DFT results

Formula, Symmetry, Functional, Result
Al5As2PSe3, No. 25, r2SCAN, formation energy per atom -0.8 eV/atom
defect chalcopyrite CdGa2S4, I-4, r²SCAN+U, magnetic moment 0.0 μ_B/atom
BeSeO4 (beryllium selenate), No. 82, HSE06, calculated band-gap energy 6.6 eV
Pd5FeAs, No. 123, r2SCAN, mass density 10.27 g cm⁻³; decomposition energy (negative if stable) -20 meV/atom; atomization energy per atom 4.31 eV/atom; N(E_F) 0.26 per eV per atom